Simulation summary

NH2-, OH- and NH-terminated amorphous Si2N2O (1.7, 3.4 and 3.4 per nm², respectively), O atom (in HO2; bonded to O, and to Si of the surface) of the adsorbed product of the step NH2* + H2O2 → OOH* + NH3, adsorbed at an areal density of 0.85/nm²
functional: r2SCAN ΔSCF on r2SCAN+rVV10 geometries
remark: its lab check passed, but had no case like this; one small patch, and a learned potential made the glass; the surface is metastable, as it has a lower form; the product may have lower forms
O 1s CLS in the initial-state approximation, relative to the substrate peak: 1.46 eV

ZrO2(-111) (monoclinic, hydroxylated, bridging OH at 4.5 nm⁻²), O atom (bonded to C, and to Zr of the surface) of intact adsorbed dicobalt hexacarbonyl tert-butylacetylene, adsorbed at an areal density of 0.75/nm²
functional: r2SCAN ΔSCF on r2SCAN+rVV10 geometries
remark: its lab check passed, but had no case like this; at best metastable, as a reacted form is lower
O 1s CLS in the initial-state approximation, relative to the substrate peak: 3.36 eV

baddeleyite-type hafnia, substitutional cadmium impurity at the hafnium site (Cd_Hf), charge 0, atom: O with 1 O at 1.49 Å and 2 Hf at 2.11 to 2.28 Å, 3.0 Å from the defect
functional: r2SCAN ΔSCF
remark: such values missed their lab check
initial-state term of ΔE_B(O 1s) (defective minus perfect crystal, same site): 2.78 eV

α-cristobalite SiO2(101) with 4.9 single silanols per nm², O atom (in C7H9MgO3; bonded to C and O; one of 2 alike) of the adsorbed product of the step O-Mg(EtCp)* + O3 → O-Mg(EtCpO3)* (earlier: Mg(EtCp)2 binds at O-H and loses EtCp as EtCpH), coverage 0.61 per nm²
functional: r2SCAN ΔSCF on r2SCAN+rVV10 geometries
remark: not checked against measurements; the product may have lower forms
initial-state O 1s CLS vs O bonded to O in O3(g): -2.06 eV

hydroxylated α-Al2O3(0001) termination with 15.3 μ-OH/nm², O atom (in CH3AlClO3; bonded to O and Al; accepting an H bond from O) of the adsorbed product of the step O-AlMeCl* + O3 → O-AlCl(OOOMe)* (earlier: AlMe2Cl monomer binds at O-H and loses Me as CH4), adsorbed at an areal density of 0.73/nm²
functional: r2SCAN ΔSCF on r2SCAN+rVV10 geometries
remark: its lab check passed, but had no case like this; the product may have lower forms
O 1s CLS in the initial-state approximation, relative to the substrate peak: 1.72 eV

bare (101) surface of anatase TiO2, O atom (bonded to Ru, and to Ti of the surface; one of 2 alike) of intact adsorbed RuO4, adsorbed at an areal density of 0.86/nm²
functional: r2SCAN ΔSCF on r2SCAN+rVV10 geometries
remark: not checked against measurements
O 1s binding-energy shift excluding final-state relaxation, relative to O bound to Ru in gaseous RuO4: 0.78 eV

bare RuAl (110) substrate, O atom (bonded to C; O-C 1.15 Å; one of 2 alike) of intact adsorbed dicobalt hexacarbonyl tert-butylacetylene, adsorbed at an areal density of 1.00/nm²
functional: r2SCAN ΔSCF on r2SCAN+rVV10 geometries
remark: not checked against measurements; partly dissociated, with a bond stretched by over 18%; at best metastable, as a reacted form is lower
initial-state part of the O 1s shift (relative to O bonded to C in gaseous CCTBA, after adding the adsorbate-free surface's work function): -0.57 eV

pristine hexagonal La2O3(0001), surface O atom (bonded to H and 3 La; 0.5 Å above the adsorbate-free surface's top heavy atom) beside reacted EtSH (split into C2H5S (on La) and H (on O)), adsorbed at an areal density of 0.83/nm²
functional: r2SCAN ΔSCF on r2SCAN+rVV10 geometries
remark: its lab check passed, but had no case like this; the substrate's O line converged slowly; other products may be lower
O 1s CLS in the initial-state approximation, relative to the substrate peak: 1.49 eV

clean CoSi2(111) with the surface stacking sequence Si/Co/Si, O atom (bonded to C; one of 7 alike) of intact adsorbed Co2(CO)8, adsorbed at an areal density of 0.91/nm²
functional: r2SCAN ΔSCF on r2SCAN+rVV10 geometries
remark: not checked against measurements; at best metastable, as a reacted form is lower
initial-state part of the O 1s shift (relative to O bonded to C in gaseous Co2(CO)8, a mean over 6 such atoms, after adding the adsorbate-free surface's work function): 0.33 eV

bare Ge(100) p(2×2) surface with tilted dimers, O atom (bonded to C; one of 2 alike) of intact adsorbed CoCp(CO)2, adsorbed at an areal density of 0.78/nm²
functional: r2SCAN ΔSCF on r2SCAN+rVV10 geometries
remark: not checked against measurements
initial-state part of the O 1s shift (relative to O bonded to C in gaseous CoCp(CO)2): 1.66 eV

Al2O3 (amorphous) on In2O3(001) (bixbyite), O atom (bonded to 1 H at 0.98 Å and 2 Al at 1.84 to 1.90 Å; bonded to the added H; 1.7 Å into the amorphous Al2O3 from the interface) at W on In's site with added H (charge +3; spin moment 1 μB; at the interface) in a stack
functional: PBEsol ΔSCF on HSE06 geometries
remark: atoms' shifts narrowly missed their lab check; one small model of the interface; includes a wider rearrangement of the stack; includes this model's interface dipole
initial-state part of the O 1s shift (relative to the mean line inside the bixbyite In2O3 without the defect): 1.75 eV
final-state (screening) part of the O 1s shift (relative to the mean line inside the bixbyite In2O3 without the defect): 1.54 eV